- a Si vacancy near the interface of amorphous SiO2 on amorphous InGaZnO4, 1.8 Å into the amorphous SiO2 from interface 1: TASK (remark: one site in one model; shallow levels aren't counted; includes a wider rearrangement of the stack) stable defect charge at EF − EV = 0, with EV that of a-InGaZnO4 2 e, equilibrium defect charge in the n-type limit, EF = EC of amorphous InGaZnO4 -4 e
- N on O's site with added H near the interface of amorphous Al2O3 on amorphous InGaZnO4, 6.5 Å into the amorphous InGaZnO4 from interface 1: DFT-r2SCAN (remark: one site in one model; shallow levels aren't counted; the passivant doesn't stay bonded at the defect; includes a wider rearrangement of the stack; a more oxidized form may be more stable; its depth differs with its charge) stable defect charge at EF − EV = 0, with EV that of a-InGaZnO4 6 e, equilibrium defect charge in the n-type limit, EF = EC of amorphous InGaZnO4 0.00 e